Within LDA, a thin (001)-oriented layer of CrB (~7 Å thick, outermost Cr replaced by V) is found to have a DOS near EF (about ±0.2 eV) of 0.831 states/eV per atom.

Within PBE+D3(BJ), WMo₃S₃Se₅ (P3m1, trigonal) is found to have a theoretical largest Eg near the Fermi energy of 0.286 eV and a theoretical energy of the lowest unoccupied state relative to the highest occupied state of 0.286 eV.